At the r2SCAN+rVV10 level, the (112) facet of Cd₂TeSe (space group No. 115) (terminated by Cd over CdTeSe) shows a calculated surface band gap of 0.92 eV. According to r²SCAN, the (10-14) facet of ZrCaO₃ (space group No. 167) (terminated by O over CaZrO) has a calculated surface band gap of 4.31 eV. According to r²SCAN, the (110) facet of Zr₂Ca₃O₇ (space group No. 63) (terminated by Ca over ZrO₄) has a calculated surface band gap of 3.21 eV. According to r²SCAN, the (1110) facet of BeZn₄S₅ (space group No. 119) (terminated by BeZn4S5 over BeZn4S5) has a calculated surface band gap of 3.10 eV. According to r2SCAN+rVV10, the (010) facet of TiBa₂S₄ (space group No. 62) (terminated by S over Ba₂TiS₂) has a calculated surface band gap of 2.26 eV. According to r²SCAN, the (210) surface of cubic BaZrO3 (space group Pm-3m) (ending in half a plane of BaO over ZrO2) has a calculated surface band gap of 3.73 eV. According to r²SCAN, the (100) facet of antiperovskite SnCa₃O (space group No. 221) (terminated by half a layer of Ca₂O over CaSn) (remark: The ionisation energy lies outside the usual range, so it may be wrong) has a calculated surface band gap of 0.00 eV. At the r²SCAN level, the (001) facet of VCa₃N₃ (space group No. 63) (terminated by VCa3N3 over VCa3N3) shows a calculated surface band gap of 0.67 eV. At the r2SCAN+rVV10 level, the (120) facet of GeF₂ (space group No. 62) (terminated by F over Ge) shows a calculated surface band gap of 4.26 eV. At the r²SCAN level, the (100) facet of Cr₄GeS₈ (space group No. 216) (terminated by 2 S over 2 S and 2 Cr) shows a calculated surface band gap of 0.25 eV. According to r2SCAN+rVV10, the (1-11) facet of Sb₁₆Se₂₁S₃ (space group No. 2) (terminated by 4 Se over 3 Se) has a calculated surface band gap of 1.06 eV. At the r²SCAN level, the (101) facet of MnRb₃H₅ (space group No. 140) (terminated by half a layer of H over H and Rb) shows a calculated surface band gap of 2.20 eV. At the r2SCAN+rVV10 level, the (001) surface of C8H10K4O13 (space group C2) (ending in H over KO2) shows a calculated surface band gap of 4.82 eV. According to r²SCAN, the (11-1) facet of V₂MgO₆ (space group No. 15) (terminated by O over V) has a calculated surface band gap of 2.60 eV. According to r2SCAN+U, the (001) facet of goethite (FeO₂H) (space group No. 62) (terminated by H over half a layer of O, half a layer of O and Fe) has a calculated surface band gap of 0.62 eV. According to r²SCAN, the (11-20) surface of ZnHfN2 (space group P3m1) (ending in ZnHfN2 over ZnHfN2) has a calculated surface band gap of 2.42 eV. According to r2SCAN+rVV10, the (2-1-15) facet of InSiS₃ (space group No. 162) (terminated by 3 S (out of In₂S₆) over Si, In₂S₃ (out of In₂S₆) and Si) has a calculated surface band gap of 1.62 eV. At the r²SCAN level, the (110) facet of TiBi₂O₅ (space group No. 36) (terminated by Bi over O) shows a calculated surface band gap of 3.14 eV. According to r²SCAN, the (010) facet of triclinic MoZnO₄ (terminated by O over 2 O and Mo) has a calculated surface band gap of 3.64 eV. According to r2SCAN+rVV10, the (11-20) facet of BiBa₃N (space group No. 194) (terminated by Ba over BaBiN) has a calculated surface band gap of 0.26 eV. According to r2SCAN+rVV10, the (001) surface of BaHfTe3 (space group Pnma) (ending in Te over Ba) has a calculated surface band gap of 0.17 eV. According to r²SCAN, the (001) facet of spinel Cu₂GeO₄ (terminated by half a layer of Cu over 2 O) has a calculated surface band gap of 1.02 eV. At the r2SCAN+rVV10 level, the (111) facet of TaCs₂Cl₆ (space group No. 225) (terminated by Cs over 3 Cl) shows a calculated surface band gap of 0.00 eV. At the r²SCAN level, the (001) facet of CoSi₃P₃ (space group No. 4) (terminated by P over SiP) shows a calculated surface band gap of 1.12 eV. According to r²SCAN, the (001) facet of Cu₂AgPS₄ (space group No. 121) (terminated by half a layer of Cu over 2 S) has a calculated surface band gap of 1.63 eV. At the r²SCAN level, the (100) facet of MgSrAsF (space group No. 129) (terminated by MgSrAsF over MgSrAsF) shows a calculated surface band gap of 1.66 eV. At the r2SCAN+rVV10 level, the (110) facet of AlCl₃ (space group No. 12) (terminated by Cl over Al) shows a calculated surface band gap of 5.18 eV. According to r2SCAN+rVV10, the (101) facet of TiBa₃S₅ (space group No. 140) (terminated by half a layer of S over Ba) has a calculated surface band gap of 1.25 eV. According to r2SCAN+U, the (112) facet of CrMnO₄ (space group No. 63) (terminated by O over O) has a calculated surface band gap of 0.65 eV. At the r²SCAN level, the (10-11) surface of MgRhF6 (space group R-3) (ending in half a plane of Mg over F) shows a calculated surface band gap of 0.33 eV. At the r²SCAN level, the (011) facet of MgB₂C₂ (space group No. 58) (terminated by C over B) shows a calculated surface band gap of 1.58 eV. At the r2SCAN+rVV10 level, the (010) facet of BiLa₃Se₆ (space group No. 36) (terminated by Bi over 3 Se and 3 La) shows a calculated surface band gap of 0.59 eV.